Calculated properties

Compound & Space group & Theory & Mean Ir-site bond distance (CN = 6) [Å] \\
\hline
Pd3IrTe6 & Cm & PBEsol & 2.636 \\
IrSb3Se3S5 & Cm & r2SCAN+rVV10 & 2.420 \\